| formula | symmetry | case | method | theoretical VBM–CBM gap [eV] |
|---|---|---|---|---|
| Na₃Mn₂BiO₆ | C2, monoclinic | under biaxial strain of +1.5% in the (001) plane | EV93 | 1.2 |
| Li2MgI4 | Cmmm | - | TASK | 5.7 |
| Pt₅CuSi | P4/mmm, tetragonal | fixed Pt₅AgSi cell | HISS+SOC | 0.0 |
| Pd₄Ag₂Hg | Immm, orthorhombic | - | DFT-HSE06 | 0.0 |